Computed values

1. Ti4RhAg, (110)-cut slab, about 8 Å thick, with Cu for the outermost Rh: hybrid DFT (HSE06) (remark: doubtful) E_vac − EF 3.85 eV
2. Cd5Se3Te2 (space group No. 119), neutral Se-site vacancy (site 2 of 2), 30-atom cell, from the pure elements: BEEF-vdW (remark: doubtful: it includes the strain energy of another functional's geometry) defect formation energy 1.78 eV